Relaxed structures from a DFT study of Y on La's site next to Zr on La's site in La2O3 (P-3m1)

They can include metastable forms and reference structures, such as a clean host or a free molecule. Learned potentials proposed many of the starting structures, and made any amorphous part.

A periodic cell (La46O72YZr, charge +1), relaxed in HSE06:
120
Lattice="0 13.5758 0 11.757 -6.7879 0 0 -6.7879 -12.2783" pbc="T T T"
O 1.96 5.669 -11.499
O 9.818 -7.926 -11.369
O 1.96 -1.274 -11.368
O 5.859 -1.139 -11.369
O 5.837 -7.867 -11.322
O 0.07 -4.655 -11.285
O 3.85 -4.655 -11.286
O 7.883 -4.469 -11.294
O 9.84 -1.079 -11.322
O 0.082 2.239 -11.333
O 3.838 2.239 -11.333
O 7.794 2.319 -11.294
Y 1.96 -5.778 -10.773
La 1.96 0.944 -10.762
La 0.049 4.541 -10.757
La 3.871 4.541 -10.757
La 11.729 -9.14 -10.719
La 7.833 -8.979 -10.699
La 9.844 -5.673 -10.68
La 5.946 -5.596 -10.716
La 3.948 -2.352 -10.719
La 7.844 -2.192 -10.699
La 5.833 1.115 -10.68
La 9.731 1.192 -10.716
O 9.823 -10.17 -9.253
O 5.853 -3.382 -9.252
O 7.873 -6.777 -9.244
O 0.054 -0.09 -9.241
O 3.866 -0.09 -9.241
O 7.803 0.011 -9.244
O 3.473 -6.955 -9.144
O 1.96 -3.657 -9.081
O 9.98 -3.301 -9.086
O 5.696 3.487 -9.086
O 1.96 3.839 -9.084
O 0.447 6.621 -9.145
Zr 1.96 5.688 -7.922
La 9.83 -7.933 -7.692
La 3.817 -4.609 -7.683
La 7.838 -4.542 -7.712
La 9.862 -1.176 -7.665
La 1.96 -1.12 -7.678
La 5.846 -1.145 -7.692
La 7.839 2.246 -7.712
La 0.027 2.387 -7.651
La 3.893 2.387 -7.651
La 5.814 5.612 -7.665
La 0.103 8.967 -7.683
O 5.841 -5.687 -7.158
O 9.835 1.101 -7.158
O 9.848 -5.637 -7.08
O 7.853 -2.258 -7.085
O 1.96 1.177 -7.094
O 5.828 1.151 -7.08
O 7.823 4.53 -7.085
O 0.024 -2.318 -7.036
O 3.895 -2.318 -7.036
O 0.316 4.743 -6.915
O 3.603 4.742 -6.915
O 1.96 7.516 -6.874
O 9.816 -7.922 -5.266
O 3.881 -4.557 -5.279
O 7.837 -4.54 -5.329
O 11.75 -4.468 -5.276
O 9.803 -1.162 -5.306
O 5.861 -1.134 -5.266
O 7.839 2.248 -5.329
O 3.927 2.32 -5.276
O 5.873 5.626 -5.306
O 0.039 9.019 -5.279
O 1.96 -1.126 -5.229
La 11.755 -9.086 -4.606
La 5.881 -5.665 -4.599
La 9.791 -5.645 -4.609
La 3.921 -2.298 -4.606
La 7.833 -2.285 -4.611
La 5.885 1.143 -4.609
La 9.796 1.123 -4.599
La 1.96 1.157 -4.582
La 7.844 4.503 -4.611
La 11.711 -2.255 -4.5
La 3.965 4.533 -4.5
La 1.96 7.917 -4.487
O 1.96 5.627 -4.176
O 5.916 -3.438 -3.11
O 9.724 -3.376 -3.141
O 7.837 0.027 -3.081
O 9.761 3.349 -3.11
O 5.953 3.412 -3.14
O 7.84 6.815 -3.082
O 1.96 10.113 -3.089
O 11.736 -6.738 -3.044
O 3.941 0.05 -3.043
O 11.429 0.125 -2.999
O 4.247 6.913 -2.999
O 1.96 3.048 -2.93
La 1.96 -1.163 -1.58
La 1.96 5.535 -1.6
La 7.814 -4.483 -1.524
La 5.874 -1.093 -1.533
La 9.781 -1.089 -1.532
La 0.05 2.175 -1.504
La 3.87 2.174 -1.504
La 11.738 2.213 -1.528
La 7.862 2.304 -1.524
La 5.895 5.698 -1.532
La 9.803 5.695 -1.533
La 3.939 9.001 -1.528
O 1.96 7.787 -0.952
O 3.945 -2.284 -0.935
O 11.74 -2.317 -0.927
O 7.801 -2.227 -0.852
O 3.936 4.471 -0.927
O 11.732 4.504 -0.935
O 7.876 4.561 -0.852
O 9.748 -5.624 -0.838
O 1.96 1.056 -0.789
O 5.929 1.164 -0.838
O 9.773 1.161 -0.78
O 5.904 7.949 -0.78

A periodic cell (La46O72YZr, charge -1), relaxed in HSE06:
120
Lattice="0 13.5758 0 11.757 -6.7879 0 0 -6.7879 -12.2783" pbc="T T T"
O 5.879 -7.968 -11.423
O 9.819 -7.933 -11.371
O 7.868 -4.54 -11.433
O 11.756 -4.427 -11.386
O 9.797 -1.18 -11.423
O 5.857 -1.145 -11.371
O 7.808 2.248 -11.433
O 3.92 2.36 -11.386
O 0.007 -4.745 -11.338
O 3.912 -4.744 -11.337
O 1.959 -1.05 -11.244
Zr 1.959 -5.335 -11.01
La 0.057 -2.387 -10.807
La 3.862 -2.387 -10.807
La 7.851 -9.08 -10.739
La 5.94 -5.711 -10.711
La 9.834 -5.649 -10.746
La 7.825 -2.292 -10.739
La 5.841 1.139 -10.746
La 9.736 1.077 -10.711
La 1.959 1.226 -10.723
La 0.057 4.679 -10.688
La 3.861 4.679 -10.688
O 1.959 6.124 -10.73
O 1.959 -3.844 -9.498
O 9.769 -10.287 -9.269
O 5.907 -3.499 -9.269
O 7.868 -6.795 -9.218
O 11.729 -6.65 -9.155
O 9.747 -3.402 -9.158
O 7.808 -0.007 -9.219
O 3.947 0.137 -9.155
O 1.959 3.445 -9.233
O 5.928 3.386 -9.158
O 4.303 -6.817 -9.053
O 11.372 -0.029 -9.053
La 1.959 -1.021 -7.76
La 9.834 -7.895 -7.716
La 3.944 -4.638 -7.742
La 7.828 -4.506 -7.662
La 11.715 -4.505 -7.683
La 5.842 -1.107 -7.716
La 9.762 -1.127 -7.662
La 11.732 2.15 -7.741
La 3.961 2.283 -7.683
La 7.848 2.282 -7.661
La 1.959 5.628 -7.739
La 5.913 5.661 -7.662
O 0.049 -2.305 -7.207
O 3.87 -2.305 -7.207
O 1.959 1.181 -7.056
O 9.768 -5.646 -6.988
O 7.754 -2.264 -7
O 5.908 1.142 -6.988
O 0.001 4.532 -7.015
O 3.918 4.532 -7.015
O 7.922 4.524 -7
O 1.959 7.844 -7.049
O 5.915 -5.638 -6.938
O 9.761 1.15 -6.938
O 1.959 -1.114 -5.407
O 9.868 -7.9 -5.262
O 3.884 -4.546 -5.266
O 5.808 -1.112 -5.262
O 0.035 9.03 -5.266
O 7.819 -4.501 -5.171
O 11.738 -4.533 -5.217
O 9.768 -1.132 -5.212
O 3.937 2.255 -5.217
O 7.856 2.287 -5.171
O 1.959 5.608 -5.245
O 5.907 5.656 -5.211
La 0.046 -2.276 -4.665
La 3.873 -2.276 -4.665
La 5.842 -5.657 -4.56
La 9.772 -5.63 -4.566
La 11.732 -2.259 -4.568
La 7.797 -2.229 -4.572
La 1.959 1.111 -4.613
La 9.834 1.131 -4.56
La 5.904 1.158 -4.565
La 3.944 4.528 -4.568
La 7.878 4.559 -4.571
La 1.959 7.827 -4.588
O 9.749 -3.365 -3.09
O 0.217 -0.115 -3.077
O 3.701 -0.115 -3.077
O 7.788 -0.007 -3.078
O 5.927 3.423 -3.09
O 0.015 6.755 -3.127
O 3.904 6.755 -3.127
O 7.888 6.781 -3.078
O 1.959 10.378 -3.066
O 5.727 -3.316 -3.025
O 1.959 3.332 -3.005
O 9.949 3.472 -3.025
Y 1.959 -1.133 -1.772
La 7.871 -4.532 -1.559
La 9.762 -1.127 -1.553
La 7.805 2.256 -1.559
La 5.914 5.66 -1.553
La 5.795 -1.149 -1.539
La 0.132 2.24 -1.5
La 3.787 2.24 -1.5
La 1.959 5.556 -1.457
La 9.88 5.639 -1.539
La 0.025 9.14 -1.512
La 3.894 9.14 -1.512
O 9.827 -5.667 -0.947
O 7.805 -2.266 -0.913
O 11.658 -2.257 -0.902
O 5.848 1.12 -0.947
O 9.832 1.158 -0.932
O 4.018 4.531 -0.902
O 7.871 4.522 -0.913
O 1.959 7.927 -0.903
O 5.844 7.945 -0.932
O 3.709 -2.134 -0.8
O 1.959 0.842 -0.794
O 0.209 11.442 -0.8

A periodic cell (La46O72YZr, charge +1), relaxed in DD-r2SCAN (22.5% exact exchange):
120
Lattice="0 13.59 0 11.7693 -6.795 0 0 -6.795 -12.2225" pbc="T T T"
O 1.961 5.687 -11.451
O 5.844 -7.877 -11.265
O 9.828 -7.935 -11.296
O 1.961 -1.255 -11.302
O 5.864 -1.14 -11.296
O 9.848 -1.082 -11.265
O 0.076 2.251 -11.276
O 3.846 2.251 -11.276
O 0.072 -4.654 -11.232
O 3.851 -4.654 -11.232
O 7.882 -4.48 -11.231
O 7.81 2.315 -11.231
La 11.75 -9.147 -10.659
Y 1.962 -5.777 -10.726
La 5.94 -5.607 -10.654
La 3.942 -2.352 -10.659
La 1.961 0.967 -10.701
La 9.751 1.187 -10.654
La 0.051 4.554 -10.706
La 3.871 4.554 -10.706
La 7.835 -8.995 -10.637
La 9.852 -5.672 -10.619
La 7.857 -2.2 -10.637
La 5.84 1.123 -10.619
O 9.841 -10.19 -9.191
O 7.863 -6.79 -9.184
O 5.851 -3.395 -9.191
O 0.049 -0.059 -9.182
O 3.874 -0.059 -9.182
O 7.828 0.005 -9.184
O 3.479 -6.948 -9.109
O 1.961 -3.638 -9.056
O 9.968 -3.312 -9.056
O 5.724 3.484 -9.056
O 1.961 3.841 -9.052
O 0.442 6.641 -9.108
Zr 1.961 5.698 -7.873
La 9.838 -7.939 -7.661
La 3.825 -4.608 -7.654
La 7.841 -4.545 -7.681
La 5.855 -1.144 -7.661
La 7.851 2.25 -7.681
La 0.097 8.981 -7.654
La 9.869 -1.172 -7.637
La 1.961 -1.117 -7.647
La 0.025 2.383 -7.629
La 3.898 2.383 -7.629
La 5.824 5.623 -7.637
O 5.843 -5.693 -7.118
O 9.854 -5.64 -7.051
O 7.862 -2.259 -7.052
O 9.849 1.102 -7.118
O 1.961 1.184 -7.063
O 5.838 1.155 -7.051
O 7.83 4.536 -7.052
O 0.025 -2.315 -7.009
O 3.898 -2.315 -7.009
O 0.321 4.753 -6.894
O 3.602 4.753 -6.895
O 1.961 7.525 -6.845
O 7.843 -4.542 -5.294
O 11.76 -4.471 -5.255
O 9.814 -1.164 -5.276
O 3.932 2.325 -5.255
O 7.849 2.252 -5.294
O 5.878 5.631 -5.276
O 9.822 -7.928 -5.235
O 3.885 -4.557 -5.249
O 1.961 -1.123 -5.203
O 5.87 -1.133 -5.235
O 0.038 9.033 -5.249
La 11.768 -9.09 -4.576
La 5.885 -5.671 -4.574
La 9.804 -5.649 -4.582
La 3.924 -2.295 -4.576
La 7.842 -2.284 -4.582
La 5.888 1.147 -4.582
La 9.807 1.124 -4.574
La 1.961 1.163 -4.563
La 7.85 4.511 -4.581
La 11.731 -2.256 -4.474
La 3.961 4.54 -4.474
La 1.961 7.927 -4.457
O 1.961 5.64 -4.19
O 5.917 -3.437 -3.086
O 9.743 -3.386 -3.106
O 7.849 0.022 -3.061
O 5.948 3.409 -3.106
O 9.775 3.358 -3.086
O 7.843 6.817 -3.061
O 1.961 10.14 -3.071
O 11.748 -6.743 -3.039
O 3.944 0.052 -3.04
O 11.466 0.116 -2.981
O 4.226 6.911 -2.981
O 1.961 3.084 -2.931
La 1.961 -1.153 -1.586
La 1.961 5.557 -1.597
La 7.826 -4.492 -1.515
La 5.883 -1.097 -1.531
La 9.793 -1.093 -1.518
La 0.043 2.188 -1.502
La 3.88 2.188 -1.502
La 11.748 2.224 -1.524
La 7.866 2.303 -1.515
La 5.899 5.702 -1.518
La 9.809 5.698 -1.531
La 3.944 9.019 -1.524
O 3.947 -2.278 -0.936
O 11.757 -2.313 -0.914
O 3.935 4.483 -0.914
O 11.745 4.517 -0.936
O 1.961 7.81 -0.946
O 9.763 -5.633 -0.834
O 7.811 -2.232 -0.844
O 1.962 1.07 -0.798
O 5.929 1.162 -0.834
O 9.783 1.162 -0.775
O 7.88 4.562 -0.844
O 5.909 7.957 -0.775

A periodic cell (La46O72YZr, charge -1), relaxed in DD-r2SCAN (22.5% exact exchange):
120
Lattice="0 13.59 0 11.7693 -6.795 0 0 -6.795 -12.2225" pbc="T T T"
O 5.884 -7.984 -11.377
O 7.874 -4.554 -11.384
O 9.809 -1.188 -11.377
O 7.819 2.241 -11.384
O 9.825 -7.95 -11.325
O 0.008 -4.761 -11.28
O 3.915 -4.761 -11.28
O 11.767 -4.445 -11.339
O 5.868 -1.155 -11.325
O 3.926 2.35 -11.339
O 1.962 -1.063 -11.191
Zr 1.962 -5.349 -10.966
La 0.052 -2.393 -10.754
La 3.872 -2.393 -10.754
La 7.855 -9.098 -10.694
La 5.945 -5.726 -10.669
La 9.845 -5.665 -10.702
La 7.838 -2.303 -10.694
La 5.848 1.13 -10.702
La 9.748 1.069 -10.669
La 1.962 1.214 -10.676
O 1.962 6.116 -10.711
La 0.058 4.671 -10.643
La 3.866 4.671 -10.643
O 1.962 -3.854 -9.446
O 9.78 -10.295 -9.231
O 7.87 -6.813 -9.182
O 5.913 -3.5 -9.231
O 7.823 -0.018 -9.182
O 1.962 3.437 -9.2
O 11.739 -6.687 -9.135
O 9.766 -3.41 -9.13
O 3.954 0.108 -9.135
O 5.927 3.385 -9.13
O 4.281 -6.84 -9.014
O 11.412 -0.045 -9.014
La 9.842 -7.919 -7.699
La 3.944 -4.652 -7.72
La 11.731 -4.517 -7.665
La 5.851 -1.124 -7.699
La 1.962 -1.041 -7.75
La 11.749 2.143 -7.72
La 3.962 2.278 -7.665
La 1.962 5.638 -7.723
La 7.838 -4.526 -7.638
La 9.776 -1.14 -7.633
La 7.855 2.269 -7.638
La 5.917 5.655 -7.633
O 0.049 -2.318 -7.184
O 3.874 -2.318 -7.184
O 9.784 -5.664 -6.973
O 7.768 -2.279 -6.977
O 5.909 1.131 -6.973
O 1.962 1.166 -7.049
O 0.005 4.526 -6.992
O 3.919 4.526 -6.992
O 7.925 4.516 -6.977
O 1.962 7.849 -7.017
O 5.923 -5.656 -6.918
O 9.77 1.139 -6.918
O 1.962 -1.127 -5.392
O 9.876 -7.921 -5.244
O 3.893 -4.56 -5.244
O 7.835 -4.519 -5.15
O 11.756 -4.549 -5.205
O 5.817 -1.127 -5.244
O 9.782 -1.143 -5.182
O 3.937 2.246 -5.205
O 7.858 2.276 -5.15
O 1.962 5.612 -5.223
O 5.911 5.651 -5.182
O 0.031 9.03 -5.244
La 0.047 -2.288 -4.652
La 3.877 -2.288 -4.652
La 7.805 -2.245 -4.552
La 1.962 1.1 -4.601
La 7.888 4.55 -4.552
La 1.962 7.835 -4.564
La 5.853 -5.67 -4.538
La 9.791 -5.651 -4.547
La 11.753 -2.275 -4.549
La 5.902 1.144 -4.547
La 9.84 1.125 -4.538
La 3.94 4.52 -4.549
O 9.776 -3.389 -3.077
O 0.209 -0.122 -3.072
O 3.715 -0.122 -3.072
O 7.792 -0.017 -3.069
O 5.917 3.405 -3.077
O 0.019 6.763 -3.102
O 3.905 6.763 -3.102
O 7.901 6.778 -3.069
O 1.962 10.37 -3.063
O 5.75 -3.338 -3.026
O 1.962 3.335 -3.014
O 9.943 3.457 -3.026
Y 1.962 -1.143 -1.757
La 7.879 -4.546 -1.569
La 9.775 -1.138 -1.561
La 7.814 2.249 -1.569
La 5.918 5.657 -1.561
La 5.802 -1.159 -1.549
La 0.127 2.236 -1.507
La 3.797 2.236 -1.506
La 1.962 5.558 -1.461
La 9.891 5.636 -1.549
La 0.026 9.133 -1.522
La 3.898 9.133 -1.522
O 9.84 -5.683 -0.95
O 5.853 1.112 -0.951
O 7.813 -2.278 -0.925
O 11.67 -2.267 -0.908
O 9.84 1.149 -0.94
O 4.023 4.529 -0.908
O 7.88 4.517 -0.925
O 1.962 7.924 -0.905
O 5.853 7.944 -0.94
O 3.714 -2.149 -0.813
O 1.962 0.837 -0.807
O 0.209 11.441 -0.813

A periodic cell (La46O72YZr, charge +1), relaxed in r2SCAN:
120
Lattice="0 13.632 0 11.8057 -6.816 0 0 -6.816 -12.2535" pbc="T T T"
O 1.967 5.702 -11.481
O 9.858 -7.958 -11.328
O 5.862 -7.901 -11.295
O 0.073 -4.668 -11.259
O 3.862 -4.668 -11.259
O 7.907 -4.493 -11.258
O 1.967 -1.261 -11.331
O 5.883 -1.142 -11.328
O 9.879 -1.085 -11.295
O 0.076 2.257 -11.305
O 3.859 2.257 -11.305
O 7.833 2.323 -11.258
Y 1.967 -5.796 -10.754
La 11.783 -9.174 -10.685
La 7.86 -9.021 -10.662
La 5.958 -5.624 -10.679
La 3.957 -2.358 -10.685
La 7.88 -2.205 -10.662
La 1.967 0.97 -10.724
La 9.782 1.192 -10.679
La 0.051 4.568 -10.732
La 3.883 4.568 -10.732
La 9.882 -5.69 -10.644
La 5.858 1.126 -10.644
O 9.871 -10.216 -9.219
O 7.891 -6.811 -9.21
O 5.87 -3.4 -9.219
O 0.048 -0.065 -9.209
O 3.887 -0.065 -9.209
O 7.849 0.005 -9.21
O 3.492 -6.97 -9.133
O 1.967 -3.653 -9.071
O 10.002 -3.32 -9.074
O 5.738 3.496 -9.074
O 1.967 3.848 -9.077
O 0.443 6.662 -9.133
Zr 1.967 5.716 -7.892
La 9.868 -7.963 -7.681
La 3.836 -4.624 -7.675
La 7.867 -4.558 -7.703
La 9.899 -1.176 -7.658
La 1.967 -1.124 -7.669
La 5.872 -1.147 -7.681
La 7.873 2.258 -7.703
La 0.025 2.392 -7.65
La 3.909 2.392 -7.65
La 5.841 5.64 -7.658
La 0.099 9.009 -7.675
O 5.862 -5.709 -7.138
O 9.885 -5.658 -7.069
O 7.886 -2.266 -7.07
O 9.878 1.107 -7.138
O 1.967 1.185 -7.083
O 5.855 1.158 -7.069
O 7.855 4.55 -7.07
O 0.024 -2.323 -7.025
O 3.911 -2.323 -7.025
O 0.319 4.766 -6.909
O 3.616 4.766 -6.909
O 1.967 7.551 -6.859
O 3.897 -4.571 -5.262
O 7.868 -4.556 -5.31
O 11.797 -4.485 -5.268
O 9.843 -1.166 -5.288
O 3.944 2.331 -5.268
O 7.872 2.26 -5.31
O 5.897 5.65 -5.288
O 0.037 9.061 -5.262
O 9.853 -7.952 -5.247
O 1.967 -1.127 -5.216
O 5.888 -1.136 -5.247
La 11.804 -9.12 -4.585
La 5.904 -5.687 -4.584
La 9.834 -5.665 -4.591
La 3.937 -2.303 -4.585
La 7.866 -2.292 -4.591
La 9.836 1.129 -4.584
La 1.967 1.165 -4.573
La 5.906 1.151 -4.591
La 7.875 4.524 -4.591
La 11.766 -2.263 -4.484
La 3.975 4.553 -4.485
La 1.967 7.953 -4.467
O 1.967 5.656 -4.202
O 5.937 -3.45 -3.096
O 9.771 -3.398 -3.118
O 7.874 0.026 -3.068
O 5.969 3.418 -3.118
O 9.804 3.366 -3.096
O 7.866 6.842 -3.068
O 1.967 10.171 -3.079
O 11.785 -6.762 -3.045
O 3.955 0.054 -3.045
O 11.5 0.118 -2.988
O 4.24 6.934 -2.988
O 1.967 3.091 -2.936
La 1.967 -1.158 -1.594
La 1.967 5.574 -1.598
La 7.85 -4.506 -1.52
La 5.901 -1.099 -1.536
La 9.823 -1.095 -1.526
La 0.044 2.194 -1.508
La 3.891 2.194 -1.508
La 11.785 2.23 -1.529
La 7.891 2.31 -1.52
La 5.918 5.721 -1.526
La 9.839 5.717 -1.536
La 3.956 9.046 -1.529
O 3.96 -2.286 -0.94
O 11.792 -2.32 -0.917
O 3.948 4.496 -0.917
O 11.78 4.53 -0.94
O 1.967 7.833 -0.946
O 9.793 -5.649 -0.835
O 7.836 -2.238 -0.848
O 1.967 1.072 -0.799
O 5.948 1.167 -0.835
O 9.813 1.166 -0.777
O 7.905 4.578 -0.848
O 5.927 7.982 -0.777

A periodic cell (La46O72YZr, charge -1), relaxed in r2SCAN:
120
Lattice="0 13.632 0 11.8057 -6.816 0 0 -6.816 -12.2535" pbc="T T T"
O 5.899 -8.007 -11.402
O 7.898 -4.567 -11.415
O 11.803 -4.461 -11.369
O 9.842 -1.19 -11.402
O 7.843 2.249 -11.415
O 3.938 2.355 -11.369
O 9.856 -7.975 -11.349
O 0.014 -4.77 -11.317
O 3.922 -4.769 -11.317
O 5.885 -1.159 -11.349
O 1.968 -1.071 -11.227
Zr 1.968 -5.378 -10.98
La 0.046 -2.394 -10.772
La 3.89 -2.394 -10.771
O 1.968 6.123 -10.759
La 7.878 -9.125 -10.719
La 5.96 -5.738 -10.698
La 9.872 -5.682 -10.727
La 7.863 -2.309 -10.719
La 5.869 1.134 -10.727
La 9.782 1.078 -10.698
La 1.968 1.213 -10.704
La 0.06 4.678 -10.671
La 3.876 4.678 -10.671
O 1.968 -3.865 -9.467
O 9.811 -10.328 -9.257
O 5.931 -3.512 -9.257
O 7.89 -6.829 -9.207
O 11.774 -6.711 -9.159
O 9.794 -3.425 -9.155
O 7.852 -0.013 -9.207
O 3.967 0.105 -9.159
O 1.968 3.445 -9.227
O 5.947 3.391 -9.155
O 4.279 -6.853 -9.035
O 11.462 -0.037 -9.035
La 1.968 -1.047 -7.77
La 9.872 -7.944 -7.718
La 3.955 -4.665 -7.737
La 7.863 -4.54 -7.66
La 11.768 -4.532 -7.687
La 5.869 -1.128 -7.718
La 9.809 -1.141 -7.658
La 11.787 2.151 -7.737
La 3.974 2.284 -7.687
La 7.879 2.276 -7.66
La 1.968 5.659 -7.743
La 5.933 5.675 -7.658
O 0.047 -2.325 -7.2
O 3.888 -2.325 -7.2
O 1.968 1.169 -7.067
O 9.813 -5.682 -6.99
O 7.794 -2.284 -6.998
O 5.928 1.134 -6.99
O 0.005 4.539 -7.014
O 3.931 4.539 -7.014
O 7.947 4.532 -6.998
O 1.968 7.875 -7.027
O 5.941 -5.673 -6.936
O 9.8 1.143 -6.936
O 1.968 -1.13 -5.407
O 9.906 -7.947 -5.256
O 3.906 -4.574 -5.251
O 5.836 -1.131 -5.256
O 0.03 9.058 -5.251
O 11.791 -4.564 -5.218
O 7.859 -4.532 -5.162
O 9.814 -1.148 -5.201
O 3.95 2.252 -5.218
O 7.882 2.284 -5.162
O 1.968 5.631 -5.239
O 5.927 5.668 -5.201
La 0.048 -2.294 -4.658
La 3.887 -2.294 -4.658
La 9.821 -5.669 -4.557
La 11.791 -2.282 -4.56
La 7.832 -2.249 -4.563
La 1.968 1.102 -4.609
La 5.92 1.147 -4.557
La 3.951 4.534 -4.56
La 7.91 4.567 -4.563
La 1.968 7.859 -4.571
La 5.872 -5.69 -4.548
La 9.87 1.126 -4.548
O 9.811 -3.397 -3.082
O 0.213 -0.123 -3.079
O 3.723 -0.123 -3.079
O 7.821 -0.02 -3.08
O 5.93 3.419 -3.082
O 0.019 6.776 -3.11
O 3.917 6.776 -3.11
O 7.921 6.796 -3.08
O 1.968 10.408 -3.07
O 5.769 -3.347 -3.028
O 1.968 3.347 -3.019
O 9.972 3.469 -3.028
Y 1.968 -1.143 -1.752
La 7.901 -4.56 -1.575
La 5.823 -1.164 -1.554
La 9.81 -1.145 -1.564
La 7.841 2.257 -1.575
La 5.931 5.671 -1.564
La 9.919 5.652 -1.554
La 0.121 2.241 -1.517
La 3.815 2.241 -1.516
La 1.968 5.581 -1.472
La 0.024 9.162 -1.529
La 3.912 9.162 -1.529
O 9.87 -5.702 -0.958
O 5.871 1.114 -0.958
O 7.838 -2.285 -0.925
O 11.713 -2.277 -0.902
O 9.871 1.151 -0.943
O 4.028 4.539 -0.902
O 7.904 4.531 -0.925
O 1.968 7.951 -0.912
O 5.871 7.967 -0.943
O 3.73 -2.157 -0.815
O 1.968 0.85 -0.808
O 0.206 11.475 -0.815
